Computed values

With DFT (r2SCAN), we obtain for orthorhombic V12ZnGe3 [Pmmm] a Bader volume averaged over V sites of 12.0 Å³, a Bader volume averaged over Zn sites of 16.3 Å³ and a Bader volume averaged over Ge sites of 18.4 Å³.
With DFT (r2SCAN), we obtain for monoclinic Pd5B [Cm] a Bader volume averaged over Pd sites of 15.2 Å³ and a Bader volume averaged over B sites of 6.3 Å³.
With DFT (r2SCAN), we obtain for Sc2Cu2Si3 [Cmcm] a Bader volume averaged over Sc sites of 11.1 Å³, a Bader volume averaged over Cu sites of 13.8 Å³ and a Bader volume averaged over Si sites of 19.1 Å³.
With DFT (r2SCAN), we obtain for orthorhombic AuSc6S4 [Cmcm] a Bader volume averaged over Au sites of 37.1 Å³, a Bader volume averaged over Sc sites of 12.1 Å³ and a Bader volume averaged over S sites of 24.6 Å³.
With r2SCAN+rVV10, we obtain for orthorhombic Ba2HfSe3S [Immm] a Bader volume averaged over Ba sites of 28.2 Å³, a Bader volume averaged over Hf sites of 12.3 Å³, a Bader volume averaged over Se sites of 37.3 Å³ and a Bader volume averaged over S sites of 26.9 Å³.
With r2SCAN+rVV10, we obtain for CaLaO2I [P21/m] a Bader volume averaged over Ca sites of 13.5 Å³, a Bader volume averaged over La sites of 21.4 Å³, a Bader volume averaged over O sites of 16.6 Å³ and a Bader volume averaged over I sites of 51.7 Å³.
Calculations on trigonal CsFeAlH6 [P312] with DFT (r2SCAN) yield a Bader volume averaged over Cs sites of 37.7 Å³, a Bader volume averaged over Fe sites of 11.7 Å³, a Bader volume averaged over Al sites of 4.7 Å³ and a Bader volume averaged over H sites of 8.6 Å³.
With r2SCAN+rVV10, we obtain for Ag2CdSnSe4 [Pm] a Bader volume averaged over Ag sites of 24.1 Å³, a Bader volume averaged over Cd sites of 21.6 Å³, a Bader volume averaged over Sn sites of 22.5 Å³ and a Bader volume averaged over Se sites of 32.3 Å³.